DFT results

According to DFT (PBEsol), YScPd₄Sn₂ [R3̄m] has a density of electronic states g(E) within roughly 0.2 eV on either side of the Fermi level of 0.499 states/eV per atom, a G_VRH of 32.33 GPa, a polycrystalline Young's modulus (Hill) of 89.22 GPa, an elastic stiffness constant C11 of 200.9 GPa, an elastic stiffness constant C12 of 108.6 GPa and an elastic stiffness constant C13 of 97.30 GPa.